hydroxylated monoclinic HfO2(-111), with 2.3 terminal OH and 2.3 bridging OH per nm², band of the bend of OH bonded to two Hf (the higher in wavenumber of 2 such; 2 modes per cell) at the reacting site before the step O-H* + ZrCl4 → O-ZrCl3* + HCl, 1.3 nm² cell by r2SCAN+rVV10 (remark: such values missed their lab check in r2SCAN+rVV10) -> harmonic vibrational frequency (intensity-weighted average) 1083 cm^-1, harmonic wavenumber after deuteration (H → D) 786 cm^-1
a 2-atom Pt cluster on bare rutile TiO2(110), unreacted with the surface by rev-vdW-DF2 (remark: the same calculation in r2SCAN+rVV10 missed its lab check; the heaped form may be barely stable, or a saddle; depends on the slab's thickness) -> total energy difference, heaped or upright configuration minus flat-lying configuration 0.93 eV
HCHO(ads) → CH2(ads) + O(ads) on Ru(0001) at a C2H5 precoverage of 5.9 nm⁻², slab cell with a surface area of 1.02 nm² by rev-vdW-DF2 (remark: this method missed its lab check on clean surfaces' barriers; the layer rearranges into a higher form than its reference, and a lower one may exist) -> reverse activation barrier from the separately adsorbed products 1.98 eV
Nb2N [P-31m, #162], Rh impurity, element-rich limits at μi = μi(pure element) or where a vacancy formation energy reaches zero, other compounds neglected by PBEsol on r2SCAN geometries (remark: not checked against measurements; a lower, disordered structure isn't counted; this route is in doubt) -> Nb-rich equilibrium activation enthalpy of interstitial diffusion, with its most stable site as the zero of energy 3.83 eV, N-rich equilibrium activation enthalpy of interstitial diffusion, with its most stable site as the zero of energy 5.43 eV
alpha-quartz SiO2 [P3221, #154], Mg(Si)-Li(i) pair, M_tot = 1 μ_B at q = +2, M_tot = 2 μ_B at q = +1, metastable state at q = +1 by DD-r2SCAN (remark: it has rearranged away from the named sites; the same atoms are lower as another defect) -> E(2+/+) - E_VBM 2.08 eV, E_CBM - E(2+/+) 8.50 eV
Ni [Fm-3m, #225], unsupported nanowire of diameter 0.73 nm with its axis along [100], made, 14 atoms per period by r2SCAN on rescaled PBEsol geometries (remark: a lower magnetic state may have been missed) -> electronic density of states at the Fermi energy, N(EF) 1.02 states/(eV atom)
single Rh-for-Si substitution 4.6 Å deep in the Si/Ti-terminated C54-TiSi2(131) slab, unit cell with a < b < c by rev-vdW-DF2 (remark: this method missed its lab check on pure metals) -> E_sub (Rh replacing Si, solid Rh and Si as references) 0.98 eV
alpha-Al2O3 [R-3c], Mg on Al's site next to Y on Al's site, charge 0, spin 1/2, about C1 symmetry, nucleus: O with 3 Al at 1.87 to 1.97 Å and 1 Mg at 2.30 Å, with the most spin by DD-PBE0 on HSE06 geometries -> a_iso(¹⁷O) -57.8 MHz, anisotropic ¹⁷O hyperfine coupling constant b (A∥ = a + 2b) -104 MHz, ¹⁷O nuclear quadrupole coupling e²Qq/h -10.8 MHz, integrated spin magnetization in the atom's Voronoi volume 0.643 electrons
a single Zn adatom on W(110) by RPBE (remark: the same calculation in r2SCAN+rVV10 missed its lab check on metal adatoms) -> energy of adsorption from the free atom (negative for stable adsorption) -1.175 eV
bare Si0.5Ge0.5(100) in the p(2×2) buckled-dimer reconstruction, Si atom (in ClH2Si; bonded to 2 H and Cl, and to Ge of the surface) of reacted SiH2Cl2 (split into ClH2Si (on Ge) and Cl (on Si)), adsorbed at a surface density of 0.82 × 10¹⁴ per cm² by r2SCAN+rVV10 (remark: one random arrangement of the alloy; other products may be lower) -> Si-H bond distance 1.48 Å, Si-Cl bond distance 2.08 Å, silicon–germanium bond distance to the surface 2.37 Å, height z (z = 0 at the top heavy atom of the adsorbate-free surface) 1.7 Å
Ga–P bond cleavage in Ga(OH)2(H2O)-PH2 (a cluster model of GaP) by H3PO4 in aqueous solution, 6 additional explicit waters, etchant concentration 1 mol/L, via initial coordination of the entering group to the metal by ωB97M-V/SMD//B3LYP-D4 (remark: this method missed its lab check; includes the metal's uptake of water; the metal may hold too few waters) -> electronic energy of the post-reaction complex with respect to the separated reactants -118.2 kJ/mol
reaction Ir(CH2CHCHCH2)(Cp)* → Ir(Cp)* + CH2CHCHCH2* on Ir(100) by RPBE//rev-vdW-DF2 (remark: the path may rise further; only an estimate, as no saddle converged) -> Ea,app (from the gas-phase reactant) 1.94 eV
clean silicon (001) surface with the 2×1 reconstruction, reaction GeH3SiH3(g) → GeH2SiH3* + H* (dissociative adsorption) at facing atoms of two dimer rows (bare Si and bare Si), A_cell = 2.36 nm² by r2SCAN+rVV10 (remark: this method missed its lab check on barriers; a state with two lone dangling bonds may have a lower, spin-polarized form; no saddle was found; the barrier from the intact adsorbed state is unknown) -> activation barrier from the start of the path 0.00 eV
polar orthorhombic (Pca21) ZrO2 with In on 6.25% of the cation sites and compensating vacancies on 1.56% of the O sites, uniform switching with polar-spacer interchange, (111) film, ε_biax = -2%, one quasirandom Zr30In2O63 cell by LDA (remark: not checked against measurements) -> ferroelectric switching barrier 26.7 meV per formula unit, end-point energy difference of the switching path (final minus initial) at fixed dopant arrangement 16.0 meV per formula unit, Ps = ΔP/2 along the c axis 54.3 μC cm⁻²
wurtzite ZnO(0001) thin-film capacitor with its top and bottom Ta(110) electrodes shorted together, N = 8 cation layers, bcc Ta electrodes in-plane strained to the film, one domain by PBEsol with a finer k-mesh on r2SCAN+rVV10 geometries (remark: the same calculation in r2SCAN+rVV10 missed its lab check; an electrode reconstructed; an interface reacted; a band edge is near the Fermi level in r2SCAN+rVV10, so carriers may spill into the film; includes any change in the interface's bonding) -> electron barrier change ΔΦn upon polarization switching (away from the electrode minus toward it) -0.59 eV
amorphous In-Ga-Zn oxide (In:Ga:Zn = 1:1:4), O atom (bonded to 1 In and 2 Zn; to 2 In and 2 Zn without the defect; 3.29 Å from the defect) at interstitial H (charge -1; as a hydroxyl; nearest metals Zn at 2.4 Å, Ga at 2.6 Å, Zn at 2.6 Å, Ga at 2.7 Å and Zn at 2.8 Å) by LAK on r2SCAN geometries (remark: such values missed their lab check; a learned potential made the glass; the structure isn't a minimum in HSE06; it may ionize in a larger cell; metals trap two of the electrons, and in HSE06 such forms are almost never as stable as charge +1; includes a lasting rearrangement of the glass) -> C_Q(¹⁷O) 2.99 MHz
clean (0001) surface of hexagonal La2O3, C atom (bonded to O and Mo, and to O of the surface) of intact adsorbed Mo(CO)6, adsorbed at a surface density of 0.83 × 10¹⁴ per cm² by r2SCAN ΔSCF on r2SCAN+rVV10 geometries (remark: its lab check passed, but had no case like this; a bond of the surface opens; a little less sure, as it converged slowly) -> C 1s core-level binding energy (CLBE, from the surface's pre-adsorption vacuum level, aligned to one measured peak) 291.28 eV
V-doped SiGe (F-43m, 7.3×10²⁰ cm⁻³, 3.12% of Si sites substituted), chemically ordered alloy, periodic neutral impurities, r2SCAN lattice of the undoped host, spin-orbit coupling neglected by HSE06 on r2SCAN geometries (remark: not checked against measurements) -> EV − EF (undoped host with the same number of holes in jellium) 0.295 eV
N substituting for O near the a-SiO2/a-InGaZnO4 interface, interface 1, depth 2.5 Å into a-InGaZnO4, CN(Ga) = 1, CN(In) = 1, CN(Zn) = 1 by TASK (remark: one site in one model; a metastable level in HSE06; the glass itself may hold the carrier; a nearby site is lower; a lower state of another sort isn't counted; includes a wider rearrangement of the stack; not converged with the cell's size; the same calculation in HSE06 missed its lab check) -> ε(+3/+2) − E_VBM, a-InGaZnO4 0.75 eV
ZnSe, V(Se), most favourable atomic arrangement for each defect charge by r2SCAN (remark: not checked against measurements) -> E(2+/0) - E_VBM 1.05 eV, pressure coefficient of the (+2/0) charge transition level with respect to the valence band edge -154 meV/GPa, d(EC − ET)/dp, +2/0 level 219 meV/GPa
otherwise clean GaN(10-10), reaction NH3(g) + CH3* → NH2* + CH4(g) (exchange with a surface group; the molecule's H atom bonds to the surface group's C atom, and the rest of the molecule stays on the surface) at a surface In atom next to N, a neighbouring N bears H, 1.32 nm² cell by r2SCAN+rVV10 -> Bader charge on the reacting In atom in the transition state 1.63 e, Bader charge on the reacting C atom in the transition state -0.38 e, Bader charge on the reacting N atom in the transition state -1.27 e, Bader charge on the reacting H atom in the transition state 0.32 e
gas-phase dissociative electron attachment e⁻ + SbPhCl2 → SbCl2⁻ + Ph by CCSD(T)//ωB97X-D3(BJ) (remark: not checked against measurements; a ground state's spin is unsure) -> thermochemical threshold Eth(0 K) 1.08 eV
AlN, Be(Al)-V(N) pair, μ_tot(q = +2) = 0 μB, μ_tot(q = +1) = 1 μB by DD-r2SCAN (remark: such values missed their lab check) -> FWHM at 0 K of the luminescence from electron capture by a centre of charge +2 0.56 eV, PL FWHM (0 K, hole capture, initial charge +1) 0.56 eV
GaAs, As(i), M_tot = 0 μ_B at q = +1, M_tot = 1 μ_B at q = 0, metastable state at q = +1 by HSE06 (remark: such barriers missed their lab check, and real ones can be far lower) -> classical electron trapping barrier from configuration-coordinate potential energy curves, defect charge +1 before capture 1.35 eV, activation barrier for capture of an electron at charge +1, Marcus model 0.93 eV, hole capture barrier Eb (classical, CCD, initial charge state q = 0) 0.06 eV, Marcus-theory energy barrier to hole capture, initial charge 0 0.05 eV